First-principles data

* 1T-TaS2 in P-3m1, +2.4% uniaxial strain along [11-20]: optB88-vdW calculated band gap 0.00 eV
* MgCN$_2$ in R-3m, +2% (11-20) biaxial strain, out-of-plane dimension fixed: PBE0 calculated band gap 5.64 eV
* SrCaPt$_2$Ga in Imm2: HSE06 hybrid DFT calculated band gap 0.00 eV
* ordered In$_{0.25}$Ga$_{0.5}$Al$_{0.25}$As in Amm2: DFT-LDA calculated band gap 0.37 eV
* Zr8Si3Ge in P422: r2SCAN+rVV10 calculated band gap 0.00 eV
* Ti$_2$SiC in P4/mmm, -0.5% [100] uniaxial strain: r2SCAN meta-GGA calculated band gap 0.00 eV
* PtZn in P4/nmm: WC calculated band gap 0.00 eV
* Zr2SSe2Te in P3m1, on the lattice of Sn2SSe2Te: HISS calculated band gap 0.43 eV